DFT results

Q: What does r2SCAN+rVV10 give for a CdI2-type MgCl2(0001) slab?
A: The surface energy per unit area is 0.10 J/m^2.